DFT results

Within HSE06 hybrid DFT, Ca5Ti2N6 in C2/c is found to have a theoretical least direct gap of 2.81 eV.
Within r2SCAN meta-GGA, the (111) surface plane of ZrCo7Pd24 in #221 is found to have a surface energy of 1.6 J/m2.
Within DD-r2SCANH with spin-orbit coupling, wurtz-stannite Cu2ZnSiS4 is found to have a theoretical band gap of 2.9 eV. As measured, it has a band gap of 2.97 eV (wurtz-stannite, 300 K, indirect).
MgIrO4 in #14 was studied in r2SCAN meta-GGA, where its elongation of the equilibrium shape equals 1.5, its flatness of the equilibrium shape equals 1.022, its share of the equilibrium shape on its main form of face equals 55 %, its mean surface energy of the equilibrium shape equals 1.22 J/m², its formation energy of a 5 nm particle equals -1.344 eV per atom and its sphericity of the equilibrium shape equals 0.88.
Within DFT (PBEsol), Hf4SnC3 in P63/mmc is found to have a density of 12.35 g/cm³, an energy above competing phases of 1 meV/atom and a states at Fermi level of 0.27 per eV per atom.
DyMn6Ge6 in #191 was studied in r2SCAN meta-GGA (remark: 4f moments left out), where its net moment equals 0.0 μB/atom.
Within r2SCAN, against HSE06's band edges, silver on the zinc site in AgZn3GaS5 in #1 is found to have a defect's acceptor level, above the valence-band top of 0.66 eV and a defect's deepest level, from the nearer band edge of 0.66 eV.
Y6MoO12 in #148 was studied in the study of doping limits (r2SCAN, against HSE06's band edges), where its n-type doping limit below the conduction-band bottom equals 0.28 eV and its p-type doping limit above the valence-band top equals 1.59 eV.
CsCuS4 in #19 was studied in DD-RSH-CAM with spin-orbit coupling, where its theoretical excess of the least direct gap over the band gap by DD-RSH-CAM equals 0.04 eV.
HgZn2Se3 in #9 was studied in r2SCAN+rVV10, where its density equals 6.44 g/cm³, its energy above competing phases equals 15 meV/atom and its cohesive energy equals 2.64 eV/atom.
Within r2SCAN meta-GGA, BaCu2Ge in Pmmn is found to have a volume of 22 Å³/atom.
Within r2SCAN+rVV10, the (11-1) surface plane of AgSn2As3 in #9 is found to have a surface energy of 0.7 J/m2.